Calculated properties

Task: estimate the TASK result for Nb5B6 (Cmmm) (with the a axis shorter than b) (remark: not checked against measurements).
Answer: specific Sharvin conductance, (111) plane 0.581 ×10¹⁵ S/m² and average Sharvin conductance per unit area over all plane orientations 0.593 ×10¹⁵ S/m²

Task: estimate the DFT-HSE06 result for Al on Y's site next to Hf on Y's site in cubic Y2O3 (Ia-3) (charge 0, spin 1/2, on the Y site with 6 O at a mean 2.28 Å and the Y site with 6 O at a mean 2.28 Å, about C1 symmetry, nucleus: Y with 6 O at 2.24 to 2.38 Å, 3.79 Å from the atom with the most spin).
Answer: Voronoi spin population of the atom 0.111 electrons, atomic s spin population ρ$_{s}$ (PAW sphere) 0.004 electrons, PAW-sphere p spin population of the atom 0.016 electrons, atomic d spin population ρ$_{d}$ (PAW sphere) 0.049 electrons and f-projected spin magnetization within the atom's PAW sphere 0.004 electrons

Task: estimate the HSE06 ΔSCF on r²SCAN+rVV10 geometries result for an N atom (in a molecule with no bond to the surface; bonded to 2 N; accepting an H bond from O) of intact adsorbed benzotriazole on SiO$_{2}$(101) (α-cristobalite, OSiMe3: 2.4 nm⁻², OH: 2.4 nm⁻²) (coverage 0.61 per nm²) (remark: its lab check passed, but had no case like this; one of several forms of this termination).
Answer: N 1s binding energy (referenced to the vacuum level of the adsorbate-free surface, calibrated to one measured line) 405.70 eV

Q: What does rev-vdW-DF2//r²SCAN+rVV10 give for the removal of one surface atom as RhI(g) on initially unpassivated rhodium (111) surface with iodine adsorbed to an areal density of 8.0 atoms/nm² (0.75 nm² cell) (remark: not checked against measurements; an upper bound; r2SCAN+rVV10's magnetism here may be an artefact)?
A: The removal energy at the easiest site found, with any ligands taken from the surface is 5.11 eV.

Task: estimate the DFT-r2SCAN result for an In atom (bonded to 6 O; 3.91 Å from the defect) at an O vacancy with one H 3.3 Å away (charge -1; as H on metal; the missing O was bonded to 3 In and 1 Zn; the metals nearest to the vacant site are In at 1.8 Å, In at 1.9 Å, In at 2.0 Å, In at 3.4 Å and In at 3.5 Å) in a-InZnO (In:Zn = 2:1) (remark: not checked against measurements; a learned potential made the glass; metals trap two of the electrons, and in HSE06 such forms are almost never as stable as charge +1; without the cell's charged background, about 0.2 eV higher per unit of positive charge; with the core hole its sign may differ).
Answer: ΔE$_{B}$(In 1s, initial state) with respect to the pristine-film In average -0.24 eV and initial-state In 1s core-level binding energy shift relative to the same atom in the defect-free structure -0.05 eV

Task: estimate the rev-vdW-DF2//r²SCAN+rVV10 result for the reaction O-H* + InMe2(dmp) → O-InMe2* + NMe2Pr (first ligand exchange; dmp = 3-dimethylaminopropyl) on hydroxylated bixbyite In2O3(111), with 3.4 bridging OH per nm² (1.78 nm² cell) (remark: r2SCAN+rVV10 missed its lab check on barriers; a higher saddle may lie on the way).
Answer: activation energy from the adsorbed state 0.82 eV, ΔE$_{TS}$ with reactants at infinite separation as reference -0.08 eV and activation energy of the reverse reaction starting from the adsorbed products 1.31 eV

Task: estimate the r²SCAN+rVV10 result for an O-Hf2 dangling bond near the amorphous-HfO$_{2}$/monolayer-MoS$_{2}$ heterointerface (1.5 Å into the amorphous HfO2 from interface 2) (remark: one site in one model; a metastable level in HSE06; the same calculation in HSE06 missed its lab check).
Answer: ε(0/-1) − E$_{VBM}$ (monolayer MoS$_{2}$) 0.21 eV

Q: What does DFT-r2SCAN give for Ni migration by the interstitial mechanism in BN (F-43m) (path: the lowest for long-range travel, charge +2) (remark: a rival form or path lies close; not checked against measurements)?
A: The lowest eigenvalue of the saddle-point elastic dipole tensor relative to the orientation-averaged ground state (positive for lattice expansion) is -13.6 eV, the ΔP$_{2}$ (ΔP$_{1}$ ≤ ΔP$_{2}$ ≤ ΔP$_{3}$), principal values of the saddle-point elastic dipole minus the orientation-averaged ground-state dipole, positive = expansive is 6.9 eV and the largest principal value of the saddle-point elastic dipole tensor relative to the orientationally averaged ground-state dipole tensor (positive for lattice expansion) is 19.0 eV.

Q: What does DFT-r2SCAN give for interstitial titanium diffusion in RhSi (Pnma, No. 62) (axes b < a < c)?
A: The net atomic charge of Ti from Bader analysis, lowest-energy state is 1.49 e, the m_Ti, lowest-energy state is 0 μB, the relaxation volume in the lowest-energy state is 19.8 Å3, the d$_{min}$(Ti-Rh) in the lowest-energy configuration is 2.27 Å and the d$_{min}$(Ti-Si) in the lowest-energy configuration is 2.52 Å.

Task: estimate the ωB97M-V//ωB97X-D3(BJ) result for the gas-phase dissociation NbCl5(SMe2)⁺ (in loosely held pieces) → NbCl4(SMe2) + Cl⁺ (remark: not checked against measurements; DFT may falsely share the charge between the ion's pieces).
Answer: E$_{diss}$ at 0 K 6.86 eV

Task: estimate the ωB97M-V/C-PCM//B3LYP-D4 result for the solution-phase oxidation by HO$_{2}$⁻ of the Si–Ge linkage in Si(GeH$_{3}$)(OH)$_{2}$–GeH$_{3}$ (a cluster mimicking SiGe, with water as solvent) (no further explicit waters, etchant at 1 mol/L, multistep oxidation) (remark: this method missed its lab check; with so few waters the barrier may be far off; ωB97M-V's barriers for Ge and SiGe are far above those from measured etch rates).
Answer: activation free energy at 25 °C (largest rise from the reactants or any earlier minimum) 30.0 kJ/mol and log10 of the pseudo-first-order Eyring rate constant per bond in s⁻¹ at 25 °C and 1 mol/L etchant 7.5

Q: What does r²SCAN+rVV10 give for the reaction Ta-O + H2S → Ta-SH + H-O of one molecule with one Ta-O bond in a-Ta$_{2}$O$_{5}$ (at one 2.01 Å bond picked for a low transition state, with the attacked Ta bonded to 5 O, and the leaving O to 3 Ta at angles of 100° and 141° to the bond) (remark: barely checked against measurements; a learned potential made the glass; probably about 0.2 eV too low, to judge by coupled cluster on molecules; the search is unsure in glasses with a metal; the attacked bond doesn't fully break; the product is barely a minimum)?
A: The E$_{TS}$ (vs. free gas + empty glass) is 0.69 eV and the barrier to reaction from the molecule's energetically most favourable state beside the bond is 0.76 eV.

Q: What does HSE06 on r²SCAN geometries give for GeTe (R3m, No. 160) (polar rhombohedral structure, in compression along [2-1-10], other stresses relaxed) (remark: not checked against measurements; a rough estimate, from a coarse k-mesh; in r2SCAN an instability sets in before the peak)?
A: The compressive σ$_{ideal}$ (est. at r2SCAN ε$_{peak}$) is 16.3 GPa.

Task: estimate the HSE06 on r²SCAN geometries result for a Zn atom (neighbours O at 1.86, 1.92, 1.98 and 2.29 Å; nearest metal Zn at 2.70 Å; 2.68 Å from the defect) at an O vacancy (charge +2; the missing O was bonded to 1 In and 2 Zn; nearest metals In at 2.2 Å, Zn at 2.7 Å, Zn at 2.8 Å, Zn at 2.8 Å and Zn at 3.0 Å) in a-InGaZnO (In:Ga:Zn = 5:1:6) (remark: such values missed their lab check; a learned potential made the glass; includes a lasting rearrangement of the glass; the sign means little, as η is near 1).
Answer: C_Q (e²qQ/h) of ⁶⁷Zn 36.2 MHz and electric field gradient asymmetry parameter 0.91

Task: estimate the DFT-HSE06 result for interstitial O near the interface of Si2N2O on Si(001) (0.3 Å into the Si from interface 2, bonded to 2 Si at charge 0, bonded to 2 Si at charge -2) (remark: one site in one model; one charge is only metastable; the defect moves or rebonds away from this site; this method missed its lab check; includes rebonding).
Answer: ΔQ (0/-2) 21.8 amu^½ Å

Task: estimate the r²SCAN+rVV10 result for Be-Ge co-doped wurtzite AlN with 4.17% Be and 4.17% Ge on the cation sites (stress-free, one quasi-random Al44Be2Ge2N48 cell, uniform polarization reversal through the layered hexagonal structure).
Answer: average displacement of the anions with respect to the cations 1.178 Å and effective anion charge averaged over the switching path -2.97 e

Q: What does HISS give for iron at the titanium position in anatase TiO$_{2}$ (net spin 4 μB at charge 0 and 5 μB at charge -1) (remark: such values missed their lab check)?
A: The reorganization energy in charge state 0, from the optimized geometry of charge state -1 is 1.16 eV, the Huang–Rhys factor in charge state 0, starting from the geometry of charge state -1 is 22, the effective harmonic phonon energy of the q = 0 potential energy curve in the 0/-1 configuration coordinate diagram is 47 meV, the reorganization energy in charge state -1, from the optimized geometry of charge state 0 is 1.31 eV, the Huang–Rhys factor in charge state -1, starting from the geometry of charge state 0 is 28 and the effective harmonic phonon energy of the q = -1 potential energy curve in the 0/-1 configuration coordinate diagram is 42 meV.

Task: estimate the result of a mean-field microkinetic model on RPBE//rev-vdW-DF2 (worse than guessing on published processes) for thermal ALD of RuAl on Al/Ru-terminated RuAl(110) from Ru(chd)(CO)3, then AlH3(N(CH3)3) (doses: 10 Pa for 2 s then 100 Pa for 10 s, with 5 s purges, chd: 1,3-cyclohexadiene) (remark: this model missed its lab check; growth from the precursor alone may be false; the model has no sink for the precursor's carbon, so any that stays limits growth; unlimited, CVD-like growth from an endless supply of gas, off the film's composition, with solid C favoured; the co-reactant alone keeps depositing its own metal).
Answer: net Al growth per cycle at 300 °C 1.2e+07 atoms/nm², net Ru growth per cycle at 300 °C 0.89 atoms/nm², net Al growth per cycle at 400 °C 1.1e+07 atoms/nm² and net Ru growth per cycle at 400 °C 0.59 atoms/nm²

Task: estimate the ωB97X-D3(BJ) result for an intermediate minimum on the potential energy surface for the gas-phase oxidative addition Pt(CH$_{3}$)$_{2}$ + SiHCl$_{3}$ → PtH(SiCl$_{3}$)(CH$_{3}$)$_{2}$ (singlet, with both the old and the new bonds).
Answer: entropy with respect to the infinitely separated reactants (298 K, 1 bar) -164.7 J/(mol K), r(Pt–Cl) for the extra bond linking the two reactants 2.65 Å, Mayer bond order of the additional Pt–Cl bond between the two reactants 0.20 and overall charge on the first reactant's atoms by Hirshfeld (stockholder) partitioning 0.00 e

Task: estimate the HSE06 on r²SCAN geometries result for a recoiling O atom in Si2N2O (sinoite structure, axes c < b < a, bonded to 2 Si, 200-atom cell at 0 K, kicked about 3° off [010], 74° from pointing at a bonded neighbour, on a line that passes 1.6 Å from the Si atom 0.4 Å ahead, one trajectory after a recoil of 18.8 eV) (remark: not checked against measurements).
Answer: stored defect energy after relaxation 8.56 eV

Task: estimate the r²SCAN+rVV10 result for one Ar atom in a-SnO$_{2}$ (at one cell's lowest site, centred 2.71 Å from the nearest atom of the undisturbed glass, closest contact Ar to O 2.81 Å) (remark: not checked against measurements; a learned potential made the glass).
Answer: ΔE$_{sol}$ (free gas → dissolved state, negative if exothermic) 0.08 eV and ZPE term in the dissolution energy 0.02 eV

Q: What does PBEsol on r²SCAN geometries give for the recoil ejection of AlCl(OH2) from the surface of a-Al$_{2}$O$_{3}$ with OH (reconstructed) + 3.6 HCl nm⁻² (kick along the outward normal to the group AlCl(OH2) as a whole, which has 3 Al-O bonds to the surface and whose Al lies 1.47 Å below the highest atom, 1.11 nm² cell at 0 K) (remark: not checked against measurements; a learned potential made the glass)?
A: The energy cost of removing a neutral AlCl(OH$_{2}$) group with both fragment and surface held rigid is 11.52 eV.

Q: What does harmonic transition-state theory on rev-vdW-DF2 give for HCOOH(a) → CHOH(a) + O(a) on Ru(0001) precovered with 2.9 trimethylenemethane/nm² (1.02 nm² cell, tmm: trimethylenemethane) (remark: this method missed its lab check on clean surfaces' barriers; the barrier may be too high, as the path starts above the reactants' lowest state)?
A: The log10(k$_{f}$/s⁻¹) at 200 °C is 1.9, the log10(k$_{f}$/s⁻¹) at 300 °C is 3.9, the log10(k$_{f}$/s⁻¹) at 400 °C is 5.3 and the log10 of the reactive uptake coefficient at 300 °C, excluding site blocking by the layer is -9.5.

Q: What does r²SCAN molecular dynamics give for the recoil ejection of InF from the surface of initially bare amorphous InGaZnO$_{4}$, with O replaced by 2 F at 0.9 per nm² (kick along the outward normal to the group InF as a whole with ligands that it shared with its neighbours, which has 3 In-O and 1 F-Ga bonds to the surface and whose In lies 1.10 Å below the highest atom, 1.16 nm² cell at 0 K, one trajectory after a recoil of 13.1 eV) (remark: a learned potential made the glass)?
A: The InF displacement along the outward normal at t = 132.43 fs is 3.52 Å and the InF displacement along the outward normal at t = 174.42 fs is 4.00 Å.